Simulation summary

crystal & system & functional & remark & result \\
\hline
Sn2Pt2Se3S5 & sheet & rev-vdW-DF2 & doubtful & E_vac − E_CBM 5.00 eV \\
2H-cadmium(II) iodide & two-dimensional crystal, 1 layer & PET-OMAD-S+D3(BJ) (machine-learned potential) & - & cleavage energy Ecl 0.36 J m⁻² \\